Computed values

HSE06 ΔSCF on r2SCAN+rVV10 geometries predicts that an O atom (in C8H20HfO4; bonded to C and Hf; one of 3 alike) of reacted Hf(OEt)4 (split into C6H15HfO3 (on O) and C2H5O (on Si)) on amorphous SiO2 with 4.1 OH groups/nm² (coverage 0.34 per nm²) (remark: not checked against measurements; one small patch, and a learned potential made the glass; the surface is metastable, as it has a lower form; other products may be lower) has a core-level O 1s binding-energy shift (relative to O bonded to C and Hf in gaseous Hf(OEt)4, a mean over 4 such atoms) of -0.36 eV.
optB88-vdW//rev-vdW-DF2 gives N2O* decomposition to NO* and N* on the (0001) face of ruthenium carrying 2.5 acetylacetonate groups per square nanometer (1.59 nm² cell, acac: acetylacetonate) (remark: not checked against measurements) an energy of reaction with all species adsorbed separately of -1.83 eV.